crystal, system, method, remark, result
(111) face of bare platinum, "ordered monolayer of the sulfonic acid C18H38O3S (R-SO3H → RSO3* + ½ H2, R = octadecyl), 2-molecule cell, 4.28 molecules/nm²", optB88-vdW on rev-vdW-DF2 geometries, not checked against measurements; includes a rearrangement of the surface, "per-molecule reaction energy ΔE_r (from the uncoated surface and gaseous reactant, ΔE_r < 0 favorable) -2.75 eV"
(111) face of bare gold, "ordered monolayer of the alcohol C8H18O (R-OH → RO* + ½ H2, R = octyl), 1-molecule cell, 4.58 molecules/nm²", BEEF-vdW on rev-vdW-DF2 geometries, not checked against measurements; without the herringbone reconstruction, "per-molecule reaction energy ΔE_r (from the uncoated surface and gaseous reactant, ΔE_r < 0 favorable) 0.66 eV; φ (uncoated substrate) 5.34 eV"
"hydroxylated rutile SnO2(110), with 4.7 terminal OH and 4.7 bridging OH per nm²", "ordered monolayer of the aminosilane C10H17NSi (O-H* + R-SiMe2(NMe2) → O-SiMe2R* + HNMe2, R = phenyl), 1-molecule cell, 2.33 molecules/nm²", r2SCAN+rVV10 on rev-vdW-DF2 geometries, not checked against measurements; sensitive to the slab's thickness, "per-molecule reaction energy ΔE_r (from the uncoated surface and gaseous reactant, ΔE_r < 0 favorable) -0.97 eV"